First-principles data

Measurements on MnCo2Si (Fm-3m) find a saturation moment per atom of 1.27 μB (ground state). full-Heusler MnCo2Si was studied in DFT (r2SCAN), where its net moment equals 1.25 μB per atom.